Relaxed structures from a DFT study of In on Hf's site near the interface of amorphous HfO2 on amorphous In3GaZn2O8

They can include metastable forms and reference structures, such as a clean host or a free molecule. Learned potentials proposed many of the starting structures, and made any amorphous part.

A periodic cell (Ga20Hf79In61O320Zn40, charge -1), relaxed in HSE06:
520
Lattice="11 11 0 -11 11 0 0 0 26.6804" pbc="T T T"
O -5.813 14.357 0.067
O 4.322 5.891 0.343
In 1.694 9.28 0.268
O 4.345 16.764 0.325
In 1.724 20.246 0.271
O -5.941 10.968 0.507
O 5.053 11.061 0.543
Ga 0.844 4.098 0.749
O -7.521 8.275 0.718
O 3.46 8.347 0.731
Ga 0.805 15.072 0.739
O -0.487 5.412 0.926
In -1.37 12.827 0.943
O -0.52 16.399 0.917
In -1.35 1.843 0.952
O 0.39 7.814 1.128
Zn -5.994 12.775 1.135
Zn 5.062 12.918 1.111
O 0.406 18.792 1.11
O -3.969 5.306 1.429
Zn -4.099 7.392 1.411
Zn 6.912 7.461 1.435
O -3.951 16.391 1.403
O -3.583 9.683 1.471
O 7.436 9.689 1.466
O -2.152 7.359 1.58
O -2.132 18.391 1.624
In -1.402 9.409 1.788
In -1.386 20.416 1.797
O 0.603 2.608 1.909
O 0.69 10.242 1.91
In 1.898 11.97 1.937
O 0.594 13.61 1.942
O 1.928 16.071 1.946
O 0.691 21.214 1.902
O 1.938 5.088 1.971
In -6.147 9.499 1.972
In 4.83 9.559 1.967
In -9.125 11.94 1.954
Zn -5.235 15.106 2.004
In 3.646 6.578 2.138
In 3.647 17.52 2.096
Zn -3.791 11.428 2.304
Zn 7.212 11.434 2.281
In -2.105 5.278 2.354
Ga 0.72 6.476 2.399
O 3.562 13.175 2.44
In -2.128 16.274 2.369
Ga 0.714 17.457 2.383
O -1.769 11.42 2.471
O 9.237 11.432 2.485
O -7.473 13.124 2.471
O -4.578 13.269 2.472
O 6.448 13.306 2.516
Zn 5.936 15.15 2.462
O -1.821 3.221 2.779
O -5.624 7.61 2.757
O 5.37 7.673 2.768
O -1.852 14.218 2.786
O -7.897 10.387 2.925
O 3.098 10.443 2.944
Zn 3.056 3.837 3.268
O 4.645 5.03 3.331
O 2.089 7.387 3.277
Zn 2.995 14.837 3.261
O 2.104 18.349 3.263
O 4.591 16.043 3.452
O -5.252 10.693 3.556
O 5.763 10.736 3.55
O -0.514 5.988 3.662
In 1.503 9.284 3.695
O -0.506 16.968 3.658
In 1.518 20.238 3.698
O -0.773 9.122 3.888
Zn -6.813 11.822 3.867
Zn 4.205 11.875 3.855
Zn -3.337 13.496 3.938
O -0.741 20.115 3.899
In 0.015 3.366 3.999
Zn 7.773 13.442 3.972
In -0.021 14.371 4.004
O -3.115 5.631 4.242
O 0.654 1.29 4.312
O 0.635 12.297 4.324
O -3.088 16.644 4.269
In -1.095 11.15 4.514
In 9.93 11.132 4.523
In 5.785 6.532 4.609
O 1.864 4 4.748
In -5.253 6.584 4.665
In -1.787 7.404 4.662
In -1.775 18.4 4.657
O 1.835 15 4.76
O -3.746 8.101 4.881
O 7.264 8.099 4.855
O -3.032 11.696 4.927
O 7.997 11.681 4.948
In -4.386 9.945 5.327
In 6.607 9.931 5.311
O -7.547 12.303 5.528
O 3.446 12.325 5.516
O -1.194 3.682 5.638
O 3.82 6.892 5.645
O 1.823 9.297 5.742
O -3.939 14.107 5.695
O 7.064 14.098 5.687
O -1.195 14.695 5.663
O 3.811 17.909 5.68
O -9.172 9.297 5.75
Ga -2.912 4.657 5.851
Ga -2.905 15.659 5.868
In 2.594 5.261 6.22
In 2.588 16.259 6.218
O -6.275 9.705 6.341
O 4.713 9.706 6.312
In -9.488 12.098 6.26
In 1.502 12.112 6.256
O -4.697 16.518 6.347
O -4.692 5.516 6.352
O -1.117 7.904 6.548
Ga -7.668 8.469 6.524
Ga 3.334 8.453 6.49
O -0.384 11.02 6.528
O 10.631 11.015 6.532
O -1.114 18.899 6.551
Ga -6.755 11.399 6.937
Ga 4.234 11.399 6.91
In -3.383 12.431 6.937
Zn -5.499 14.599 6.877
Zn 5.5 14.596 6.875
Zn 0.29 9.162 6.967
In 7.606 12.418 6.95
Zn 0.292 20.153 6.976
O -3.57 10.367 7.206
O 7.409 10.355 7.199
O -5.442 12.571 7.405
O 5.547 12.568 7.396
O 3.825 4.255 7.496
O -2.197 5.293 7.458
O 1.012 5.492 7.484
O 3.827 15.263 7.493
O -2.207 16.292 7.483
O 1.014 16.498 7.493
In -0.434 3.954 7.662
In -0.432 14.96 7.675
O 0.835 2.229 7.922
Ga -1.861 7.026 7.938
O -8.282 11.271 7.928
O 2.716 11.275 7.913
O 0.834 13.233 7.926
Ga -1.86 18.027 7.944
O -1.935 2.295 8.066
O -1.936 13.3 8.074
Zn -4.644 6.048 8.171
O 2.808 8.094 8.229
Zn -4.646 17.051 8.164
O 2.807 19.099 8.255
In -0.716 11.564 8.569
In 10.289 11.564 8.57
O -3.47 7.546 8.738
O 7.529 7.546 8.741
O -4.675 15.078 8.815
O 6.326 15.076 8.81
O 0.463 9.749 8.858
O 0.461 20.748 8.866
Zn 1.469 6.708 8.971
Zn 1.466 17.709 8.982
In 7.018 9.649 9.084
In -3.974 9.655 9.086
O -0.599 7.003 9.285
O -0.6 18.006 9.294
Zn -5.576 12.322 9.42
Zn 5.412 12.313 9.41
Zn -8.876 12.913 9.359
Zn 2.123 12.91 9.358
In 4.298 4.456 9.541
In -8.402 9.768 9.536
In 2.604 9.766 9.516
In 4.296 15.458 9.54
O -5.984 10.389 9.575
O 5.005 10.381 9.572
In -2.987 3.347 9.744
O -1.972 10.03 9.738
O 9.023 10.029 9.734
O 7.28 12.246 9.724
O -3.713 12.25 9.74
In -2.986 14.35 9.749
O -0.974 4.218 9.788
O -5.74 6.41 9.829
O 5.26 6.412 9.827
O -0.97 15.221 9.798
O -7.023 13.446 9.889
O 3.977 13.448 9.886
O 2.653 5.641 10.245
Ga -0.506 8.786 10.253
O 2.652 16.642 10.252
Ga -0.511 19.787 10.261
O -0.588 1.182 10.522
O -0.582 12.185 10.52
O 1.318 8.021 10.7
O -8.695 11.431 10.747
O 2.311 11.428 10.738
O 1.317 19.024 10.714
Ga -1.208 5.888 10.773
Ga -1.208 16.889 10.783
In -4.003 7.041 10.983
In 6.995 7.04 10.982
In 3.769 7.164 11.135
In 3.769 18.167 11.136
O 1.639 2.948 11.182
O -2.999 5.255 11.161
O -4.362 9.058 11.157
O 6.633 9.057 11.154
In 8.508 11.569 11.248
O 1.643 13.948 11.188
O -2.999 16.255 11.168
O -1.843 7.647 11.32
In -2.481 11.572 11.257
O -1.847 18.649 11.327
O -7.43 9.134 11.533
O 3.563 9.13 11.533
Ga -5.841 10.12 11.537
Ga 5.152 10.116 11.536
In -0.399 3.013 11.58
In -0.395 14.015 11.584
O -2.495 2.694 11.764
Zn 0.753 11.371 11.845
O -2.489 13.697 11.773
Zn -10.254 11.37 11.851
In -7.447 12.906 11.923
In 3.556 12.908 11.92
O 4.036 4.053 12.111
In 2.024 4.767 12.102
O -0.205 9.673 12.078
O 4.037 15.055 12.112
In 2.025 15.769 12.11
O -0.21 20.672 12.086
O -0.133 5.217 12.161
O -5.584 11.875 12.222
O 5.416 11.87 12.219
O -0.132 16.22 12.17
O -5.599 6.74 12.543
O 5.402 6.736 12.545
In 1.316 8.31 12.774
In 1.311 19.307 12.787
Zn -2.959 4.201 12.902
Zn -2.96 15.199 12.912
O -2.944 10.687 13.028
O 8.053 10.687 13.025
In -1.885 8.785 13.076
In -1.888 19.784 13.084
O -0.177 1.507 13.159
O 2.592 6.581 13.156
O -0.172 12.504 13.157
O 2.595 17.584 13.165
Ga 4.968 5.084 13.273
Ga 4.967 16.089 13.273
O -8.384 12.001 13.565
O 2.619 12 13.56
O 5.203 9.847 13.667
O -5.797 9.853 13.672
O -0.305 7.479 13.85
O -4.614 15.088 13.807
O 6.388 15.092 13.798
O 1.23 3.923 13.947
O -0.309 18.478 13.86
Zn -5.13 8.044 13.978
Zn 5.867 8.039 13.981
O 1.232 14.926 13.954
O -3.271 7.733 14.095
O 7.727 7.737 14.108
Hf -4.643 11.416 14.214
Hf 6.36 11.408 14.211
Zn -7.626 10.364 14.336
Zn 3.375 10.363 14.327
O -1.805 4.586 14.412
Hf -0.031 5.57 14.367
O -1.807 15.587 14.422
Hf -0.033 16.569 14.379
O 2.236 8.764 14.633
O 2.234 19.763 14.645
Hf 1.193 2.026 14.688
Zn -1.207 11.731 14.705
Zn 9.792 11.731 14.704
Hf 1.196 13.024 14.686
O 4.312 5.3 15.006
O 4.318 16.302 15.008
O -5.792 12.925 15.102
O 5.217 12.924 15.095
Hf 3.128 6.998 15.339
Hf 3.131 17.998 15.347
O -10.505 10.949 15.394
O 0.497 10.949 15.392
O -2.926 11.466 15.386
O 8.076 11.454 15.389
Zn -2.708 6.721 15.574
Zn -2.713 17.716 15.583
O -0.553 2.44 15.664
O -6.108 7.978 15.671
O 4.89 7.974 15.675
O -0.548 13.443 15.66
O 1.483 5.907 15.809
Hf -5.183 14.902 15.784
Hf 5.827 14.898 15.773
O 1.482 16.917 15.822
O -0.991 5.95 16.245
O -5.133 10.769 16.186
O 5.865 10.762 16.181
O -8.539 13.374 16.235
O 2.47 13.377 16.228
O -7.879 10.719 16.29
O 3.126 10.716 16.282
O -0.995 16.948 16.255
Hf -1.739 3.867 16.438
O -4.044 5.451 16.384
O -3.521 13.816 16.389
O 7.489 13.811 16.387
Hf -1.741 14.858 16.447
O -4.058 16.458 16.393
Hf -9.627 9.742 16.687
Hf 1.379 9.735 16.679
Hf 4.346 12.212 16.846
Hf -6.655 12.212 16.857
O -3.357 7.942 17.062
O 7.642 7.941 17.073
O 2.471 7.828 17.24
Hf -5.187 8.937 17.201
Hf 5.811 8.935 17.203
Hf -3.215 11.928 17.318
Hf 7.792 11.923 17.318
O -6.347 14.392 17.345
O 4.668 14.397 17.338
O 2.486 18.838 17.261
O -0.205 8.294 17.377
O -0.205 19.295 17.389
O 0.149 4.121 17.595
Hf 0.653 6.422 17.638
O 0.146 15.124 17.599
O -1.533 10.697 17.665
O 9.473 10.695 17.675
Hf 0.643 17.418 17.654
Hf 2.031 3.323 17.914
Hf 2.027 14.326 17.907
O -1.747 2.092 18.243
O -2.357 4.668 18.215
O -1.743 13.101 18.215
O -2.364 15.667 18.219
Hf -3.913 6.03 18.349
Hf -1.955 8.82 18.343
O -5.05 12.281 18.334
O 5.952 12.277 18.321
O -5.688 7.397 18.429
O 5.311 7.403 18.442
Hf -3.911 17.029 18.36
Hf -1.958 19.816 18.356
O -6.502 9.902 18.523
O 4.497 9.905 18.525
O -3.78 10.028 18.519
O 7.222 10.031 18.519
O -9.71 10.685 18.476
O 1.299 10.674 18.468
O 2.191 5.195 18.709
O -7.633 12.89 18.686
O 3.375 12.896 18.674
O 2.186 16.195 18.709
O 0.905 2.15 19.128
O 0.917 13.136 19.107
Hf -0.508 0.581 19.233
Hf -0.503 11.582 19.216
O -5.034 15.821 19.315
O 5.982 15.819 19.323
Hf -0.936 3.693 19.434
Hf -7.378 8.153 19.395
Hf 3.643 8.161 19.425
Hf 5.246 14.004 19.446
Hf -0.943 14.694 19.442
O -0.301 5.895 19.501
O -2.647 7.199 19.495
Hf -5.753 14.007 19.47
O -0.309 16.889 19.513
O -2.646 18.199 19.508
O 1.529 7.74 19.754
O 1.512 18.735 19.752
O -0.972 9.496 19.988
Hf -5.106 10.7 20.03
Hf 5.9 10.71 20.028
O -0.981 20.512 20.005
Hf -8.495 11.692 20.105
Hf 2.503 11.691 20.087
O -4.169 13.483 20.53
O 6.833 13.46 20.508
Hf 1.542 5.799 20.637
Hf 1.528 16.79 20.642
O -1.158 1.961 20.705
O -2.274 4.516 20.728
O 3.634 6.572 20.681
O -8.278 9.727 20.739
O -6.474 12.046 20.734
O 4.524 12.048 20.721
O -1.151 12.951 20.665
O -2.275 15.515 20.737
O 3.631 17.568 20.654
O 2.726 9.735 20.755
O -5.929 9.03 20.902
O 5.074 9.043 20.908
O 0.497 4.01 21.029
O -10.355 11.204 21.006
O 0.64 11.194 20.991
O 0.499 14.996 21.026
Hf -1.689 6.357 21.138
O 4.299 14.697 21.144
Hf 0.713 9.09 21.192
O -6.705 14.703 21.174
Hf -1.702 17.357 21.176
Hf 0.713 20.089 21.194
O -3.679 10.64 21.377
O 7.331 10.671 21.371
O -8.689 12.939 21.728
O 2.307 12.92 21.715
O 0.118 6.992 21.875
O 0.112 18 21.883
Hf -3.507 3.506 21.996
Hf -3.497 14.521 22.029
Hf 0.33 2.167 22.082
O -2.954 7.614 22.094
Hf 0.315 13.14 22.089
O -2.96 18.66 22.088
Hf 4.391 16.5 22.23
Hf 4.383 5.496 22.268
O -4.587 5.22 22.385
O -4.612 16.242 22.383
O 2.248 5.633 22.545
O 2.259 16.66 22.539
Hf -7.094 9.137 22.595
Hf 3.906 9.165 22.608
Hf -2.787 9.528 22.661
Hf 8.227 9.569 22.66
Hf -6.83 13.162 22.677
Hf 4.156 13.159 22.652
O 1.97 8.569 22.824
O -0.772 9.394 22.784
O 1.969 19.574 22.816
O -0.757 20.43 22.805
O -2.135 5.376 23.074
O -6.798 11.033 23.117
O 4.229 11.056 23.125
O -2.201 16.417 23.083
O -2.102 13.527 23.188
O -2.1 2.64 23.278
O -6.2 7.37 23.266
O 4.812 7.408 23.277
O -4.811 13.377 23.268
O 6.202 13.377 23.254
O 4.037 15.057 23.631
O 0.623 0.708 23.727
O 4.051 4.052 23.685
O 0.619 11.643 23.718
O 0.433 3.27 23.816
Hf -3.732 6.596 23.799
Hf 1.354 6.877 23.827
O 0.551 14.207 23.794
Hf -3.766 17.646 23.773
Hf 1.347 17.888 23.835
O 7.261 8.72 24.236
O -2.377 10.883 24.25
O 8.637 10.953 24.248
O -3.732 8.653 24.253
In -1.205 15.199 24.515
Hf -1.275 4.232 24.55
Hf -3.416 12.715 24.641
O -7.76 12.824 24.584
O 3.236 12.841 24.57
Hf -0.482 10.242 24.683
Hf 7.544 12.729 24.676
Hf -0.464 21.281 24.695
O -7.244 9.188 24.837
O 3.733 9.241 24.847
O -0.059 5.924 24.913
O -4.862 11.229 24.938
O -0.094 16.999 24.914
O -5.233 5.811 24.998
O 5.723 5.827 25.003
O 2.822 6.336 25.042
O 6.149 11.228 24.953
O 2.812 17.305 25.05
O 0.59 8.506 25.246
O 0.623 19.561 25.237
Hf 1.195 1.937 25.262
Hf -6.867 11.101 25.254
Hf 4.146 11.146 25.279
Hf 1.187 12.889 25.254
O -3.013 14.518 25.438
O -2.952 3.529 25.488
O -2.576 6.262 25.477
O -2.697 17.451 25.529
Hf -6.501 7.387 25.592
Hf 4.489 7.453 25.607
Hf 3.836 15.332 25.6
Hf 3.889 4.418 25.657
Hf -3.706 9.916 26.072
Hf 7.32 9.922 26.067
O -0.126 0.612 26.197
O -0.394 3.153 26.209
O -1.709 9.146 26.221
O -0.132 11.539 26.192
O -0.375 14.084 26.22
Zn -4.017 15.908 26.228
O -1.679 20.194 26.219
O 2.173 3.569 26.258
Zn -4.25 4.689 26.308
O 2.175 14.498 26.305
Hf -0.973 7.124 26.365
O 5.275 14.193 26.384
Hf -0.995 18.128 26.367
O 6.043 8.359 26.549
O -8.6 11.3 26.523
O 2.398 11.317 26.523
O -4.947 8.3 26.551
O -3.023 11.955 26.602
O 7.967 11.989 26.633
